First-principles data

crystal	symmetry	theory	result
InV3O9	C2/c	r2SCAN shifted to the HSE06 gap	long-wavelength index of refraction 1.93; electronic part of the relative permittivity (εel) 3.74; optical constant n at 589 nm 2.00; birefringence in the long-wavelength limit 0.027; birefringence (λ = 589 nm) 0.024; νd 19
NdO(NO3)	Pcca	r2SCAN+rVV10 shifted to the HSE06 gap	long-wavelength index of refraction 1.87; electronic part of the relative permittivity (εel) 3.50; optical constant n at 589 nm 1.91; birefringence in the long-wavelength limit 0.126; birefringence (λ = 589 nm) 0.140; νd 35
Cs2Rb3Br5	C2/m	r2SCAN+rVV10 shifted to the HSE06 gap	long-wavelength index of refraction 1.61; electronic part of the relative permittivity (εel) 2.58; optical constant n at 589 nm 1.63; birefringence in the long-wavelength limit 0.010; birefringence (λ = 589 nm) 0.010; νd 37
C₁₄H₁₈BrNOS	P2₁	r2SCAN+rVV10 shifted to the HSE06 gap	long-wavelength index of refraction 1.73; electronic part of the relative permittivity (εel) 3.00; optical constant n at 589 nm 1.77; birefringence in the long-wavelength limit 0.189; birefringence (λ = 589 nm) 0.213; νd 29
LaBiS₃	P2₁/m	r2SCAN shifted to the HSE06 gap + SOC	long-wavelength index of refraction 3.13; electronic part of the relative permittivity (εel) 9.80; optical constant n at 589 nm 3.74; birefringence in the long-wavelength limit 0.124; birefringence (λ = 589 nm) 0.204; photon energy hν at the 1 per micron onset of direct absorption 1.39 eV
AgAs₁₅	P1̄	r2SCAN+rVV10 shifted to the HSE06 gap	long-wavelength index of refraction 3.65; electronic part of the relative permittivity (εel) 13.3; optical constant n at 589 nm 4.19; birefringence in the long-wavelength limit 0.477; birefringence (λ = 589 nm) 0.175; photon energy hν at the 1 per micron onset of direct absorption 1.36 eV
K4TiS4	P42/nmc	r2SCAN+rVV10 shifted to the HSE06 gap	long-wavelength index of refraction 1.94; electronic part of the relative permittivity (εel) 3.76; optical constant n at 589 nm 2.03; birefringence in the long-wavelength limit 0.005; birefringence (λ = 589 nm) 0.007; νd 13
CsRbAuP	P2₁/m	r2SCAN+rVV10 shifted to the HSE06 gap	long-wavelength index of refraction 2.58; electronic part of the relative permittivity (εel) 6.65; optical constant n at 589 nm 3.17; birefringence in the long-wavelength limit 0.470; birefringence (λ = 589 nm) 1.132; photon energy hν at the 1 per micron onset of direct absorption 1.54 eV
KCu3P3O8F6	C2/c	r2SCAN shifted to the HSE06 gap	long-wavelength index of refraction 1.53; electronic part of the relative permittivity (εel) 2.35; optical constant n at 589 nm 1.55; birefringence in the long-wavelength limit 0.017; birefringence (λ = 589 nm) 0.017; νd 51
C₅H₇N₂O₃PZn	P2₁/c	r2SCAN+rVV10 shifted to the HSE06 gap	long-wavelength index of refraction 1.75; electronic part of the relative permittivity (εel) 3.06; optical constant n at 589 nm 1.79; birefringence in the long-wavelength limit 0.262; birefringence (λ = 589 nm) 0.300; νd 23
FrFe₂Se₃	Cmcm	r2SCAN+rVV10 shifted to the HSE06 gap	long-wavelength index of refraction 2.51; electronic part of the relative permittivity (εel) 6.32; optical constant n at 589 nm 2.99; birefringence in the long-wavelength limit 0.371; birefringence (λ = 589 nm) 0.627; photon energy hν at the 1 per micron onset of direct absorption 2.30 eV
Li5Ni5Sn2O12	C2	r2SCAN+U shifted to the HSE06 gap	long-wavelength index of refraction 2.14; electronic part of the relative permittivity (εel) 4.56; optical constant n at 589 nm 2.47; birefringence in the long-wavelength limit 0.276; birefringence (λ = 589 nm) 0.714; photon energy hν at the 1 per micron onset of direct absorption 2.04 eV